First-principles data

formula, system, functional, remark, F–Si bond length to the adsorbate [Å]
wurtzite ZnO(101̄0) fluorinated to 11.9 F/nm², "surface F atom (bonded to Si of the adsorbate; level with the adsorbate-free surface's top heavy atom) beside reacted SiMe3Cl (split into C3H9Si (on F) and Cl (on Zn)), coverage 0.75 per nm²", r²SCAN+rVV10, "the surface is metastable, as it has a lower form; other products may be lower", 1.67